1. TiSnPtSe6 (space group P3m1, No. 156): LDA (remark: doubtful: it includes the strain energy of another functional's geometry) formation energy -0.59 eV per atom
2. Li2MnSiSe4 (space group I-42m), +1.5% biaxial strain in the (001) plane: r2SCAN volume 23.4 Å³ per atom
3. BaGa2Se4 (space group Cccm), +0.75% biaxial strain in the (010) plane: HSE06 calculated band gap 2.85 eV
4. HfRu5Si4 (space group P4/mmm, No. 123): optB88-vdW density of states within about 0.2 eV of the Fermi level 0.316 states/eV per atom